DFT results

Within r²SCAN+rVV10, FFr2I [P4/nmm] is found to have a main component Vzz of the EFG tensor at I of -2.05 ×10²¹ V/m², an asymmetry parameter of the electric field gradient at I of 0.00, an I NQCC (absolute value) of 34.2 MHz, a highest NQR transition frequency for I of 10.3 MHz, a main component Vzz of the EFG tensor at F of -0.29 ×10²¹ V/m² and an asymmetry parameter of the electric field gradient at F of 0.00.
Within r²SCAN, Yb4Mg4Fe3H22 [P-43m] is found to have a main component Vzz of the EFG tensor at Mg of -0.79 ×10²¹ V/m², an asymmetry parameter of the electric field gradient at Mg of 0.00, a Mg NQCC (absolute value) of 3.80 MHz, a highest NQR transition frequency for Mg of 1.14 MHz, a main component Vzz of the EFG tensor at Fe of 0.74 ×10²¹ V/m² and an asymmetry parameter of the electric field gradient at Fe of 0.00.
Cu2Si [Cmcm] was studied in r²SCAN, where its main component Vzz of the EFG tensor at Cu equals 1.43 ×10²¹ V/m², its asymmetry parameter of the electric field gradient at Cu equals 0.86, its Cu NQCC (absolute value) equals 7.61 MHz, its highest NQR transition frequency for Cu equals 4.24 MHz, its main component Vzz of the EFG tensor at Si equals 3.09 ×10²¹ V/m² and its asymmetry parameter of the electric field gradient at Si equals 0.42.
Within r²SCAN, AuCCa2Ir [P4/mmm] is found to have a main component Vzz of the EFG tensor at Ca of -5.29 ×10²¹ V/m², an asymmetry parameter of the electric field gradient at Ca of 0.38, a Ca NQCC (absolute value) of 5.22 MHz, a highest NQR transition frequency for Ca of 1.10 MHz, a main component Vzz of the EFG tensor at C of -5.53 ×10²¹ V/m² and an asymmetry parameter of the electric field gradient at C of 0.00.
GdO3Ti [Pnma] was studied in r²SCAN+U, where its main component Vzz of the EFG tensor at Gd equals -12.9 ×10²¹ V/m², its asymmetry parameter of the electric field gradient at Gd equals 0.30, its Gd NQCC (absolute value) equals 395 MHz, its highest NQR transition frequency for Gd equals 201 MHz, its main component Vzz of the EFG tensor at Ti equals 6.58 ×10²¹ V/m² and its asymmetry parameter of the electric field gradient at Ti equals 0.70.
Within r²SCAN, YAgGa3 [I-4m2] is found to have a main component Vzz of the EFG tensor at Y of 3.32 ×10²¹ V/m², an asymmetry parameter of the electric field gradient at Y of 0.00, a main component Vzz of the EFG tensor at Ag of -5.68 ×10²¹ V/m² and an asymmetry parameter of the electric field gradient at Ag of 0.00.
rossite CaV2O6·4H2O was studied in r²SCAN, where its main component Vzz of the EFG tensor at Ca equals -1.44 ×10²¹ V/m², its asymmetry parameter of the electric field gradient at Ca equals 0.97, its Ca NQCC (absolute value) equals 1.42 MHz and its highest NQR transition frequency for Ca equals 0.274 MHz.
Within r²SCAN, Cu2PdZn8 [Imm2] is found to have a main component Vzz of the EFG tensor at Pd of -2.74 ×10²¹ V/m², an asymmetry parameter of the electric field gradient at Pd of 0.58, a Pd NQCC (absolute value) of 43.8 MHz, a highest NQR transition frequency for Pd of 12.4 MHz, a main component Vzz of the EFG tensor at Cu of 1.43 ×10²¹ V/m² and an asymmetry parameter of the electric field gradient at Cu of 0.82.
As4CrRh3 [Pm] was studied in r²SCAN, where its main component Vzz of the EFG tensor at Cr equals -2.08 ×10²¹ V/m², its asymmetry parameter of the electric field gradient at Cr equals 0.64, its Cr NQCC (absolute value) equals 7.55 MHz and its highest NQR transition frequency for Cr equals 4.03 MHz.
Within r²SCAN, Bi2NiRh [P-3m1] is found to have a main component Vzz of the EFG tensor at Ni of -2.20 ×10²¹ V/m², an asymmetry parameter of the electric field gradient at Ni of 0.00, a Ni NQCC (absolute value) of 8.63 MHz, a highest NQR transition frequency for Ni of 4.32 MHz, a main component Vzz of the EFG tensor at Rh of -2.81 ×10²¹ V/m² and an asymmetry parameter of the electric field gradient at Rh of 0.00.
AsSc4Se2Te [P2/m] was studied in r²SCAN, where its main component Vzz of the EFG tensor at As equals 0.19 ×10²¹ V/m², its asymmetry parameter of the electric field gradient at As equals 0.59, its As NQCC (absolute value) equals 1.46 MHz, its highest NQR transition frequency for As equals 0.769 MHz, its main component Vzz of the EFG tensor at Te equals 2.76 ×10²¹ V/m² and its asymmetry parameter of the electric field gradient at Te equals 0.12.
In3PdSn2Sr3 [P-62m] was studied in r²SCAN, where its main component Vzz of the EFG tensor at Sr equals -1.78 ×10²¹ V/m², its asymmetry parameter of the electric field gradient at Sr equals 0.35, its Sr NQCC (absolute value) equals 13.1 MHz, its highest NQR transition frequency for Sr equals 2.17 MHz, its main component Vzz of the EFG tensor at Pd equals -1.16 ×10²¹ V/m² and its asymmetry parameter of the electric field gradient at Pd equals 0.00.
B2TaTi [Amm2] was studied in r²SCAN, where its main component Vzz of the EFG tensor at Ti equals 1.49 ×10²¹ V/m², its asymmetry parameter of the electric field gradient at Ti equals 0.67, its Ti NQCC (absolute value) equals 8.87 MHz, its highest NQR transition frequency for Ti equals 1.81 MHz, its main component Vzz of the EFG tensor at Ta equals -8.84 ×10²¹ V/m² and its asymmetry parameter of the electric field gradient at Ta equals 0.97.
Within r²SCAN, Sc2CrAlC [P4/mmm] is found to have a main component Vzz of the EFG tensor at Sc of -8.59 ×10²¹ V/m², an asymmetry parameter of the electric field gradient at Sc of 0.22, a Sc NQCC (absolute value) of 45.7 MHz, a highest NQR transition frequency for Sc of 9.75 MHz, a main component Vzz of the EFG tensor at Cr of -14.0 ×10²¹ V/m² and an asymmetry parameter of the electric field gradient at Cr of 0.00.
SnC2O4 (stannous oxalate) [C2/c] was studied in r²SCAN+rVV10, where its main component Vzz of the EFG tensor at Sn equals -22.3 ×10²¹ V/m², its asymmetry parameter of the electric field gradient at Sn equals 0.35, its main component Vzz of the EFG tensor at C equals 3.70 ×10²¹ V/m² and its asymmetry parameter of the electric field gradient at C equals 0.35.
Within r²SCAN, YMn3B2 [P6/mmm] is found to have a main component Vzz of the EFG tensor at B of -0.48 ×10²¹ V/m², an asymmetry parameter of the electric field gradient at B of 0.00, a B NQCC (absolute value) of 0.475 MHz and a highest NQR transition frequency for B of 0.237 MHz.
Within r²SCAN, CaF5Ga [P212121] is found to have a main component Vzz of the EFG tensor at Ca of -2.91 ×10²¹ V/m², an asymmetry parameter of the electric field gradient at Ca of 0.99, a Ca NQCC (absolute value) of 2.87 MHz, a highest NQR transition frequency for Ca of 0.550 MHz, a main component Vzz of the EFG tensor at Ga of -7.08 ×10²¹ V/m² and an asymmetry parameter of the electric field gradient at Ga of 0.30.
K2TlAlO4 [I-4] was studied in r²SCAN, where its main component Vzz of the EFG tensor at Tl equals 16.9 ×10²¹ V/m², its asymmetry parameter of the electric field gradient at Tl equals 0.00, its main component Vzz of the EFG tensor at Al equals 1.42 ×10²¹ V/m², its asymmetry parameter of the electric field gradient at Al equals 0.00, its Al NQCC (absolute value) equals 5.05 MHz and its highest NQR transition frequency for Al equals 1.51 MHz.
Al19CrO30 [P1] was studied in r²SCAN+U, where its main component Vzz of the EFG tensor at Cr equals 0.43 ×10²¹ V/m², its asymmetry parameter of the electric field gradient at Cr equals 0.36, its Cr NQCC (absolute value) equals 1.55 MHz and its highest NQR transition frequency for Cr equals 0.791 MHz.
Within r²SCAN+rVV10, CaAs4 [P41212] is found to have a main component Vzz of the EFG tensor at Ca of 3.68 ×10²¹ V/m², an asymmetry parameter of the electric field gradient at Ca of 0.07, a Ca NQCC (absolute value) of 3.63 MHz and a highest NQR transition frequency for Ca of 0.778 MHz.
Within r²SCAN+U, CoCuF5 [C2/c] is found to have a main component Vzz of the EFG tensor at Cu of -18.3 ×10²¹ V/m², an asymmetry parameter of the electric field gradient at Cu of 0.07, a Cu NQCC (absolute value) of 97.4 MHz, a highest NQR transition frequency for Cu of 48.7 MHz, a main component Vzz of the EFG tensor at Co of 21.0 ×10²¹ V/m² and an asymmetry parameter of the electric field gradient at Co of 0.12.
TiNi5Si [P4/mmm] was studied in r²SCAN, where its main component Vzz of the EFG tensor at Ti equals 0.48 ×10²¹ V/m², its asymmetry parameter of the electric field gradient at Ti equals 0.00, its Ti NQCC (absolute value) equals 2.84 MHz, its highest NQR transition frequency for Ti equals 0.609 MHz, its main component Vzz of the EFG tensor at Si equals 1.15 ×10²¹ V/m² and its asymmetry parameter of the electric field gradient at Si equals 0.00.
Within r²SCAN, Mg2N6Ta3Zr [C2/m] is found to have a main component Vzz of the EFG tensor at Mg of -0.25 ×10²¹ V/m², an asymmetry parameter of the electric field gradient at Mg of 0.07, a Mg NQCC (absolute value) of 1.20 MHz, a highest NQR transition frequency for Mg of 0.359 MHz, a main component Vzz of the EFG tensor at Zr of 2.88 ×10²¹ V/m² and an asymmetry parameter of the electric field gradient at Zr of 0.43.
Within r²SCAN, As7Mo3 [Im-3m] is found to have a main component Vzz of the EFG tensor at Mo of -0.83 ×10²¹ V/m², an asymmetry parameter of the electric field gradient at Mo of 0.00, a Mo NQCC (absolute value) of 0.443 MHz and a highest NQR transition frequency for Mo of 0.133 MHz.